At the DFT (PBEsol) level, C3HfTi2 [Immm, #71] shows a lowest optical phonon at the zone centre (negative if imaginary) of 215.6 cm⁻¹, an electron-phonon coupling constant λ of 0.209 and an electrons' mean free path at 300 K of 18.56 nm.

According to MACE-MPA-0 (machine-learned potential), LaS4Sc3 [Pm-3m, #221] has a lowest optical phonon at the zone centre (negative if imaginary) of 69.70 cm⁻¹.

At the r2SCAN meta-GGA level, AsGaInN [R3m, #160] (-3% biaxial strain in the (0001) plane, other dimensions held) shows a lowest optical phonon at the zone centre (negative if imaginary) of 28.51 cm⁻¹.

At the HSE06+D3 level, 2H-tungsten diselenide [P6_3/mmc, #194] (+1.2% shear strain between [11-20] and [1-100]) shows a lowest optical phonon at the zone centre (negative if imaginary) of 20.65 cm⁻¹.